| Crystal | Method | Remark | Thermochemical threshold energy at 0 K [eV] |
|---|---|---|---|
| gas-phase dissociative ionization e⁻ + NiCpF → NiF + Cp⁺ + 2 e⁻ | B2GP-PLYP-D3(BJ)//ωB97X-D3(BJ) | not checked against measurements | 11.39 |
| the gas-phase ion-pair formation e⁻ + MoH2Cl → MoHCl⁺ (rearranged) + H⁻ + e⁻ | CCSD(T)//ωB97X-D3(BJ) | not checked against measurements | 9.82 |